DFT results

1. Ir2InAl (space group P4/mmm): MACE-MPA-0 (machine-learned potential) heat of formation -0.49 eV/atom
2. Cd2SnSSe2 (space group P3m1): GGA-PBEsol V/N 29.4 Å^3/atom
3. Mg₂ZnCdPt₂O₈ (space group Imm2, no. 44): SevenNet-l3i5 (machine-learned potential) lowest ω_opt(Γ) (< 0 if imaginary) 105.7 cm^-1
4. PtMo₂S₃Se₃ (space group P3m1, no. 156): r²SCAN density of states N(E) averaged over approximately E_F ± 0.2 eV 0.249 states/eV per atom